Crystal & Case & Functional & Remark & Result \\
\hline
Si(100)-(2×1), with one H on each dimer atom, carrying the product of Si-H* + MoO2Cl2 → Si-MoO2Cl* + HCl (with one of its O inserted into a bond of the surface) & reaction MoOCl(μ-O)* + H2 → MoHO(μ-O)* + HCl, 1.18 nm² of surface per supercell & r2SCAN+rVV10 & not checked against measurements; a structure isn't fully relaxed; the precursor's own reaction is doubtful & reaction energy (from the separated reactants to the adsorbed products) 0.94 eV; reaction energy (from the separated reactants to the separated products) 1.53 eV \\
aminated monoclinic HfO2(001), with 3.8 bridging NH2 and 3.8 bridging OH per nm² & reaction [C4H9S]* + HfCl4 → Cl* + [C4H9S]HfCl3 at a full inhibitor layer of butanethiol (bound by BuSH + NH2* → C4H9S* + NH3; 3.8 per nm²), less one molecule per cell,, 1.06 nm² cell & r2SCAN+rVV10 & not checked against measurements; the slab has a lower form & reaction energy (from the separated reactants to the separated products) 0.57 eV \\
Ru(0001) (clean surface) & reaction [C6H15O3Si]* + HfCp2Me2 → Me* + [C6H15O3Si]Hf(C5H5)2Me* (HfCp2Me2 = bis(cyclopentadienyl)dimethylhafnium) at a full inhibitor layer of trimethoxy(propyl)silane (bound by Si(nPr)(OMe)3 → SiC6H15O3* + ½ H2; 1.9 per nm²), less one molecule per cell,, 1.57 nm² of surface per supercell & r2SCAN+rVV10 & not checked against measurements & reaction energy (from the separated reactants to the adsorbed products) -0.54 eV \\
bare WC(0001), W termination & reaction MoO2Cl2 → MoO2Cl* + Cl*, 0.88 nm² of surface per supercell & r2SCAN+rVV10 & not checked against measurements & reaction energy (from the separated reactants to the adsorbed products, with the surface annealed) -5.43 eV \\
W(110) (clean surface) & reaction C4H11Si* → C4H9* + H2Si* at a full inhibitor layer of butylsilane (bound by SiH3(nBu) → SiC4H11* + ½ H2; 4.7 per nm²), 1.48 nm² of surface per supercell & optB88-vdW//r2SCAN+rVV10 & r2SCAN+rVV10 missed its lab check on layers' densities and losses; the products may lie far above their lowest places & reaction energy (to the adsorbed products) 1.59 eV \\
OH-terminated amorphous SiO2 (4.1 OH nm⁻²) & reaction CCTBA → Co2(CO)5(C6H10)* + CO (CCTBA = dicobalt hexacarbonyl tert-butylacetylene) at a full inhibitor layer of (dimethylamino)trimethylsilane (bound by SiMe3(NMe2) + H* → SiC3H9* + C2H7N; 2.8 per nm²), less one molecule per cell,, 1.45 nm² of surface per supercell & r2SCAN+rVV10 & not checked against measurements; one patch of a glass that a learned potential made; the slab has a lower form & reaction energy (from the separated reactants to the adsorbed products) 0.62 eV; reaction energy (from the separated reactants to the separated products) 0.74 eV \\
TiN (100), bare & reaction GaCl3 → GaCl2* + Cl* at a full inhibitor layer of aniline (bound by aniline → C6H6N* + ½ H2; 4.5 per nm²), 1.78 nm² of surface per supercell & rev-vdW-DF2//r2SCAN+rVV10 & not checked against measurements; other bonds change too & reaction energy (from the separated reactants to the adsorbed products) -0.12 eV \\
Cu(111) (clean surface) & reaction Ru(C6H6)(chd) → Ru(chd)* + C6H6* (Ru(C6H6)(chd) = (benzene)(1,3-cyclohexadiene)ruthenium), 0.88 nm² of surface per supercell & rev-vdW-DF2//r2SCAN+rVV10 & not checked against measurements & reaction energy (from the separated reactants to the adsorbed products) -0.42 eV \\
bare Mo(110) & reaction MoO2Cl2 → MoOCl2* + O* at a full inhibitor layer of pyridine (bound by pyridine → C5H4N* + ½ H2; 4.6 per nm²), 1.54 nm² cell & r2SCAN+rVV10 & not checked against measurements; other bonds change too; the inhibitors move aside, over an unknown barrier & reaction energy (from the separated reactants to the adsorbed products) -3.25 eV \\
amorphous MoO3 with 4.1 OH per nm² (a model of molybdenum's native oxide), carrying the product of Ru(chd)(CO)3 → Ru(chd)(CO)2* + CO & reaction Ru(chd)(CO)2* + H2 → Ru(chd)(CO)2(H2) (which leaves the surface), 1.46 nm² of surface per supercell & r2SCAN+rVV10 & not checked against measurements; its electronic state is in doubt; one patch of a glass that a learned potential made; the precursor's own reaction is doubtful & reaction energy (from the separated reactants to the adsorbed products) 0.00 eV; desorption energy of the gaseous product 1.19 eV \\